Computed values

monoclinic BiIn₃S₆ (#11), (100) surface
functional: r2SCAN+rVV10
ionisation energy: 6.43 eV

Rh2O3(II)-type diindium trioxide, (100) surface
functional: DFT-r2SCAN
ionisation energy: 5.97 eV
measured: In2O3 (Ia-3): ionisation energy = 8.15 eV

InSbSe (Pnma), (001) surface
functional: DFT-r2SCAN
ionisation energy: 5.65 eV

orthorhombic Hf₂ZrN₄ (#63), (001) surface
functional: r2SCAN+rVV10
ionisation energy: 5.38 eV

HgCdTeSe (R3m), (11-20) surface
functional: r2SCAN+rVV10
ionisation energy: 5.34 eV

tetragonal BeAl₂Te₄ (#82), (100) surface
functional: DFT-r2SCAN
ionisation energy: 5.46 eV

NiSnF6 (R-3), (01-12) surface
functional: r2SCAN+U
ionisation energy: 9.93 eV

tetragonal Ag₆SiO₄(SO₄) (#141), (101) surface
functional: DFT-r2SCAN
ionisation energy: 5.86 eV

Ho3ScO6 (R-3), (21-34) surface
functional: DFT-r2SCAN
remark: 4f levels left out
ionisation energy: 4.98 eV

tetragonal CaC₂ (calcium dicarbide) (#139), (110) surface
functional: DFT-r2SCAN
ionisation energy: 5.17 eV

orthorhombic BaAg₄Te₃ (#63), (010) surface
functional: r2SCAN+rVV10
ionisation energy: 4.04 eV

monoclinic K₂MnCr₂S₆ (#12), (001) surface
functional: DFT-r2SCAN
ionisation energy: 1.44 eV